First-principles data

According to GGA-PBEsol, wurtzite Zn0.67Mg0.33O with In on 8.33% of the cation sites and compensating vacancies on 4.17% of the cation sites (stress-free, one quasi-random Zn26Mg16In4O48 cell) (remark: the same calculation in r2SCAN+rVV10 missed its lab check) has a high-frequency relative permittivity ε$_{∞}$ perpendicular to c of 4.15 and an electronic dielectric constant along [0001] of 4.26.
At the rev-vdW-DF2//r²SCAN+rVV10 level, the reaction MoO2Br2 → MoO2Br* + Br* at a full inhibitor layer of acetylacetone (enol) (bound by Hacac → C5H7O2* + ½ H2; 3.4 per nm²) on TiN (100), bare (surface cell area 1.78 nm²) (remark: not checked against measurements) shows a final-state energy with products adsorbed, relative to reactants at infinite separation of -0.34 eV.